Computed values

DFT (r2SCAN) run on Nb5Ga3 (I4/mcm), r2SCAN structure finished: product ρλ of resistivity and mean free path (constant mean free path, along a) = 31.6 ×10⁻¹⁶ Ω m², product ρλ of resistivity and mean free path (constant mean free path, along c) = 13.6 ×10⁻¹⁶ Ω m², product ρλ of resistivity and mean free path (constant mean free path, from the conductivity's mean over directions) = 22.0 ×10⁻¹⁶ Ω m²
DFT (r2SCAN) run on MoAl5 (No. 167) (remark: not checked against measurements) finished: product ρλ of resistivity and mean free path (constant mean free path, along a) = 22.3 ×10⁻¹⁶ Ω m², product ρλ of resistivity and mean free path (constant mean free path, along c) = 19.7 ×10⁻¹⁶ Ω m², product ρλ of resistivity and mean free path (constant mean free path, averaged over directions) = 21.4 ×10⁻¹⁶ Ω m²